First-principles data

## rearranged form of bare C54-TiSi2(001), after adsorbing 3.8 Cl per nm², reaction HCl(g) → Cl(surface) + 1/2 H2(g), 1.57 nm² cell
r²SCAN+rVV10 results
remark: not checked against measurements; a rebuilt layer, which a real surface needn't reach
average reaction energy from zero to this coverage: -1.83 eV